Formula; Space group; System; Theory; Result
Ag₈Ge; I4/mmm, no. 139; -; PET-OMAD-S (machine-learned potential); incompressibility 106 GPa
V₂Pd₃Pt₃; Fmmm, no. 69; -; r2SCAN+rVV10; atomic volume 14.5 A^3/atom
Hf₃Ga₂; P4/mbm, no. 127; (001) plane strained biaxially by +3%; HISS; calculated VBM–CBM gap 0.00 eV
Li₂AlBSe₄; I4̄, no. 82; -; PET-OMAD-S+D3(BJ) (machine-learned potential); enthalpy of formation -0.77 eV atom⁻¹
MgCuSe2; P-6m2; -; DFT-LDA; "DOS near EF (about ±0.2 eV) 0.422 states/eV per atom; average vF 3.929 10⁵ m/s"
Cd4MnSe4Te; I-4; -; DFT (PBEsol); atomic volume 28.3 A^3/atom
NbMoSi₂C₄; P3m1, no. 156; P3m1 atomic arrangement with 30% mixed pairs; DFT (PBEsol); enthalpy of formation 0.18 eV atom⁻¹
IrPtAg₂Al₄; P4mm, no. 99; -; r2SCAN+SOC; DOS near EF (about ±0.2 eV) 0.273 states/eV per atom